With detailed balance with unit sticking on rev-vdW-DF2, we obtain for SiF3N(CH3)2(ads) on Si-terminated WSi2(112), tetragonal phase (remark: this method missed its lab check on binding energies) a log10(k_des/s⁻¹) at 200 °C of 9.9, a log10(k_des/s⁻¹) at 300 °C of 11.3 and a log10(k_des/s⁻¹) at 400 °C of 12.2. Calculations on Al(CH3CH(CH2)CH3)2(dmap) adsorbed on Al/Ni-terminated NiAl(110) (dmap: 1-dimethylamino-2-propoxide) with detailed balance with unit sticking on r²SCAN+rVV10//rev-vdW-DF2 (remark: the same calculation in rev-vdW-DF2 missed its lab check on binding energies) yield a log10(k_des/s⁻¹) at 200 °C of -1.1, a log10(k_des/s⁻¹) at 300 °C of 2.4 and a log10(k_des/s⁻¹) at 400 °C of 4.9. With detailed balance with unit sticking on rev-vdW-DF2, we obtain for SiH3OCH(CH2N(CH3)2)(CH3)/Ni(111) (remark: this method missed its lab check on binding energies) a log10(k_des/s⁻¹) at 200 °C of 8.3, a log10(k_des/s⁻¹) at 300 °C of 9.8 and a log10(k_des/s⁻¹) at 400 °C of 10.7. With detailed balance with unit sticking on r²SCAN+rVV10//rev-vdW-DF2, we obtain for NHNH(ads) on β-Mo2N(001) (Mo/N-term.) (remark: the same calculation in rev-vdW-DF2 missed its lab check on binding energies) a log10(k_des/s⁻¹) at 200 °C of -22.2, a log10(k_des/s⁻¹) at 300 °C of -15.2 and a log10(k_des/s⁻¹) at 400 °C of -10.4. With detailed balance with unit sticking on r²SCAN+rVV10//rev-vdW-DF2, we obtain for Mo(N(CH3)2)4 adsorbed on Mo(110) (remark: the same calculation in rev-vdW-DF2 missed its lab check on binding energies; some starts fell apart, so it may be short-lived) a log10(k_des/s⁻¹) at 200 °C of -24.6, a log10(k_des/s⁻¹) at 300 °C of -16.5 and a log10(k_des/s⁻¹) at 400 °C of -10.9. With detailed balance with unit sticking on r²SCAN+rVV10//rev-vdW-DF2, we obtain for Sc(N(CH3)2)3 adsorbed on Al/Sc-terminated Al3Sc(111) (remark: the same calculation in rev-vdW-DF2 missed its lab check on binding energies) a log10(k_des/s⁻¹) at 200 °C of -10.4, a log10(k_des/s⁻¹) at 300 °C of -5.2 and a log10(k_des/s⁻¹) at 400 °C of -1.5. With detailed balance with unit sticking on r²SCAN+rVV10//rev-vdW-DF2, we obtain for CH3CHO* on Ir(111) (remark: the same calculation in rev-vdW-DF2 missed its lab check on binding energies) a log10(k_des/s⁻¹) at 200 °C of 6.3, a log10(k_des/s⁻¹) at 300 °C of 8.3 and a log10(k_des/s⁻¹) at 400 °C of 9.7. With detailed balance with unit sticking on rev-vdW-DF2, we obtain for CH3C(CH2)CH3 adsorbed on the Si-terminated (10-11) surface of hexagonal MoSi2 (remark: this method missed its lab check on binding energies) a log10(k_des/s⁻¹) at 200 °C of 4.6, a log10(k_des/s⁻¹) at 300 °C of 6.9 and a log10(k_des/s⁻¹) at 400 °C of 8.5.